Formula	Case	Functional	Result
otherwise H-covered Si(110)	reaction Si3H8(g) → Si3H7* + H* (dissociative adsorption) at two bonded surface atoms (bare Si and bare Si), 1.25 nm² cell	r2SCAN+rVV10	zero-point energy correction to the activation barrier from the adsorbed state -0.01 eV; zero-point energy of the transition state relative to that of the isolated reactants 0.02 eV; zero-point energy correction to the adsorption energy before reaction 0.02 eV; zero-point correction to the reaction energy (from the separated reactants to the product) 0.05 eV
α-cristobalite SiO2(101) with 4.9 single silanols per nm²	etch step (*O)SiF3 + SF4(g) → *OSF3 + SiF4(g) (SF4 breaking the last Si-O back bond; once the site has reacted with 2 HF), 1.63 nm² cell	r2SCAN+rVV10	ZPE correction to the activation energy from the adsorbed state 0.00 eV; ZPE(TS) − ZPE(separated reactants) 0.02 eV; ZPE correction to the reactant adsorption energy 0.02 eV; zero-point contribution to ΔE_rxn from separated reactants to separated products -0.01 eV